DFT results

clean W(110) surface, surface W atom (bonded to 10 W, and to F of the adsorbate; level with the adsorbate-free surface's top heavy atom) beside intact adsorbed hexafluoroacetylacetone (enol), 0.88 nm⁻² coverage by r2SCAN on r2SCAN+rVV10 geometries → W Bader charge (ground state) 0.11 e, Bader atomic charge q(W) in the core-hole final state, hole charge counted -0.46 e